[r²SCAN with HSE06 band edges] SrAl2S4 in Fddd, Mg_Al defect, Wyck. 32h, x/a = 0.08, y/b = 0.3, z/c = 0.25, allowed chemical potentials that minimize the defect's E_f (remark: further charges may be stable): formation energy with Fermi level in mid gap = 0.04 eV
[r2SCAN] (100) Au2ZrAl surface in Fm-3m, outermost layer ZrAl, subsurface 2 Au: work function = 3.75 eV
[r²SCAN+U] TiVO3 in R3c: formation energy = -2.89 eV/atom
[r²SCAN+U] (100) Mn(PO4)F surface in P-1, outermost layer a half-occupied layer of Mn, subsurface F, from the bulk band edges: ionization potential = 8.02 eV
[r2SCAN] (061) Co3Al2B2 surface in Cmmm, outermost layer B, subsurface Co: surface energy = 1.78 J/m2
[r2SCAN] (023) scrutinyite-type SnO2 surface, outermost layer Sn0.25O0.5 (out of SnO2), subsurface Sn0.75O1.5 (out of SnO2) and SnO2: outer atoms move out from slab middle (Sn) = -0.35 Å
[r²SCAN+rVV10] Sr2PdGa in R3m: layer thickness between outermost nuclei = 3.87 Å, layer strain when freed = 1.5 %, layer spacing in the crystal = 7.91 Å, shortest contact between layers = 4.59 Å
[r²SCAN with HSE06 band edges] Ba3Al4O9 in P-1, Ti_Al defect, Wyckoff position 2i (0.26, 0.72, 0.43) (remark: further charges may be stable): unpaired electrons (charge +1) = 0.00, unpaired electrons (charge 0) = 1
[r²SCAN+rVV10 with HSE06 band edges] CuInGeSe4 in I-4, V_Se defect: emission width at 300 K (hole capture at charge -1) = 0.29 eV
[HSE06] diamond cubic Si in Fd-3m, As on Si's site next to interstitial Cl: metastable transition level above valence band (+2/+1) = 0.61 eV, metastable transition level below conduction band (+2/+1) = 0.54 eV, metastable transition level above valence band (+1/0) = 0.32 eV, metastable transition level below conduction band (+1/0) = 0.82 eV
[r2SCAN] cubic Y2O3, V_Y defect (remark: the host may rearrange around v_Y(+2); the host may rearrange around v_Y(+1); a lower state of v_Y(+2) may be missing): transition level above valence band (+2/+1) = -0.08 eV
[r²SCAN+rVV10] Ge4Se3S in P-1, (1-12) surface, ending in SeS over 2 Se and 4 Ge, from the bulk band edges: ionization potential = 5.34 eV
[r²SCAN+rVV10 with HSE06 band edges] Hg3CdS4 in I-42m, In on Cd's site, in the growth that favours it most (remark: Its formation energy is below zero at every Fermi level, so either the crystal takes up this defect in bulk, or a competing phase that would limit it isn't listed): formation energy with Fermi level in mid gap = -0.55 eV
[r2SCAN] Y8Co5 in P2_1/c, V_Co^0 defect, in the cobalt-rich limit, 4e position at fractional coordinates 0.34, 0.03, 0.22: formation energy = 0.50 eV
[r²SCAN+rVV10] rhombohedral Bi2Te3, V_Te^0 defect, Te-rich growth conditions, 6c site at fractional coordinates (0, 0, 0.21): formation energy = 1.83 eV
[HSE06] Al4B6O15 in R3, Al_B defect, at (0.2, 0.14, 0.66) on the 9b Wyckoff position: transition level above valence band (0/-2) = 6.13 eV, transition level below conduction band (0/-2) = 1.63 eV